Calculated properties

With DFT (PBEsol), we obtain for ZrAgZn2 (Fm-3m) a single-crystal elastic constant C44 of 61.72 GPa, a ν_VRH of 0.331, a speed of sound (longitudinal, polycrystalline) of 4.622 km s⁻¹, a polycrystalline transverse sound velocity of 2.322 km s⁻¹ and a θ_D from elastic constants of 306.5 K.
With r2SCAN meta-GGA, we obtain for KFeAgF6 (C2) a highest spin moment of any atom of 4.069 μ_B.
With MACE-MPA-0 (machine-learned potential), we obtain for the (11-20) surface of Mo2Ru3Ni (P-6m2) (5.4 Å film) a surface energy of 2.64 J m-2.
With vdW-DF2, we obtain for YGe2TaO8 (I-4) a calculated largest gap near E_F of 3.452 eV and a calculated ε(lowest unoccupied) − ε(highest occupied) of 3.452 eV.
With HISS, we obtain for a thin (10-10)-oriented layer of BaCa3Pd (~14 Å thick, indexed on the ordered crystal's axes, outermost Ba replaced by Eu) an electronic DOS in a window of about ±0.2 eV centered on the Fermi energy of 0.648 states/eV per atom, a spin polarization near the Fermi level of 12.44 % and a highest spin moment of any atom of 7.203 μ_B.
With r²SCAN+rVV10, we obtain for the Fe3Pt4Ni2 (100) surface (C2/m) (thickness t = 15.7 Å) a work function Φ of 4.59 eV.
Calculations on the Pb_Si defect (5-fold site) in Mg5Si3 (I4/mcm) (with 4.17% lead) with r2SCAN meta-GGA yield an electronic DOS in a window of about ±0.4 eV centered on the Fermi energy of 0.308 states/eV per atom.
With HISS, we obtain for the LiCrSe2 (11-20) surface (R-3m) (thickness t = 7.3 Å) (remark: doubtful: it includes the strain energy of another functional's geometry) a surface energy of 0.85 J m-2.
Calculations on the Sn_As defect in Rb5AgAs2 (R-3m) (1 of 8 replaced) with DFT-LDA (remark: doubtful: it includes the strain energy of another functional's geometry) yield an energy of substitution of 1.35 eV.
Calculations on BaMgPtGe2 (I-4m2) with SevenNet-0 (machine-learned potential) yield a min. optical phonon freq. at Γ (imag. as negative) of 16.29 cm^-1.
Calculations on the neutral V_Pt defect (11-fold site) in CrPt5P (P4/mmm) (28 atoms per supercell, pure elements as reference) with SevenNet-l3i5 (machine-learned potential) yield an energy of formation of 0.83 eV.
Calculations on the neutral V_Ge defect (site 3 of 5) in SnGe5 (P-3m1) (36-atom supercell) with HSE12 (remark: doubtful) yield an electronic DOS in a window of about ±0.4 eV centered on the Fermi energy of 0.155 states/eV per atom.
With r²SCAN+D3(BJ)-ATM, we obtain for the Mo_Si defect in Ba3SiO5 (I4/mcm) (1 of 4 replaced) an energy of substitution of 5.58 eV.
With r2SCAN meta-GGA, we obtain for NiAg3Cu2Al8 (Pm) (remark: doubtful: it includes the strain energy of another functional's geometry) a formation enthalpy of -0.09 eV atom⁻¹.
With rev-vdW-DF2, we obtain for the (110) surface of RuPt4Pd (P4/mmm) (7.7 Å film) an electronic DOS in a window of about ±0.2 eV centered on the Fermi energy of 1.491 states/eV per atom.
Calculations on the neutral Ir_Ti defect in Ti2Ir9Ni (P4/mmm) (48 atoms per supercell, pure elements as reference) with DFT (PBEsol) yield an energy of formation of 2.90 eV.